First-principles data

When Sc₃P (scandium phosphide) in No. 62 is calculated with r2SCAN+rVV10, for the best-conducting or the mean polarisation (remark: above a zero of ε1 at 1.26 eV that is too damped to count), the energy of the lowest-lying plasmon mode for the most conducting or the mean polarization is 15.86 eV.
We ran DFT-r2SCAN on BaFeF₄ (barium iron fluoride) in No. 36 and found that its maximum zone-center phonon frequency without the nonanalytic correction is 488 cm^-1, its strength of the most intense infrared absorption line normalised to the summed strength of all lines is 21 %, its I_IR of the most intense line is 296 km/mol per formula unit, its ΣI_IR/V (all modes) is 15.59 km/mol per Å³ and its frequency ω of the phonon with the highest infrared intensity is 209 cm^-1.
We ran DFT-r2SCAN on Ca₂AuZn₂P₃ (calcium gold zinc phosphide) in No. 194 and found that its magnetic moment is 0.00 μ_B/atom.
We ran DFT-r2SCAN on Ga2SiTe in I-42d and found that its κ_L along the highest-κ direction at room temperature (r2SCAN, BTE) is 12.30 W/m·K.